Computed values

With DFT-HSE06, we obtain for rhombohedral GaGeSe in R-3m an electron complexity factor (HSE06) of 0.9, a smallest principal electron effective mass (HSE06) of 0.11 mₑ, a largest principal electron effective mass (HSE06) of 0.13 mₑ, a smallest HSE06 direct gap between the first and second conduction bands near the band edge of 1.02 eV, an assured n-type complexity factor calculated with the HSE06 hybrid functional of 0.9 and an assured electron density-of-states effective mass (HSE06) of 0.12 mₑ.

Calculations on InGa2N3 in Cmc21 with DFT-HSE06 yield an electron complexity factor (HSE06) of 1, a smallest principal electron effective mass (HSE06) of 0.17 mₑ, a largest principal electron effective mass (HSE06) of 0.18 mₑ, a smallest HSE06 direct gap between the first and second conduction bands near the band edge of 2.65 eV, an assured n-type complexity factor calculated with the HSE06 hybrid functional of 1 and an assured electron density-of-states effective mass (HSE06) of 0.17 mₑ.

With DFT-HSE06, we obtain for RaGeS3 in P21/c an electron complexity factor (HSE06) of 4.1, a smallest principal electron effective mass (HSE06) of 0.45 mₑ, a largest principal electron effective mass (HSE06) of 2.27 mₑ, a smallest HSE06 direct gap between the first and second conduction bands near the band edge of 0.10 eV, an assured n-type complexity factor calculated with the HSE06 hybrid functional of 4.1 and an assured electron density-of-states effective mass (HSE06) of 2.46 mₑ.

Calculations on monoclinic AsBe2P3Pb2 in C2 with DFT-HSE06 yield an electron complexity factor (HSE06) of 2.5, a smallest principal electron effective mass (HSE06) of 0.20 mₑ, a largest principal electron effective mass (HSE06) of 1.14 mₑ, a smallest HSE06 direct gap between the first and second conduction bands near the band edge of 0.15 eV, an assured n-type complexity factor calculated with the HSE06 hybrid functional of 2.5 and an assured electron density-of-states effective mass (HSE06) of 0.52 mₑ.